First-principles data

α′-Ag<sub>3</sub>In, +0.5% uniaxial strain parallel to [111]; PET-OMAD-S (machine-learned potential); strain energy per atom 0.104 meV atom⁻¹; axial stress under uniaxial loading (tensile positive) 0.410 GPa
InGa3N2As2 [R3m]; PBEsol+D3(BJ); computed band gap 0.00 eV
L21 TaCo<sub>2</sub>Al, -2.25% uniaxial strain parallel to [110]; TPSS; computed band gap 0.00 eV
La3YO6 [P3m1]; DFT (r2SCAN); computed band gap 4.33 eV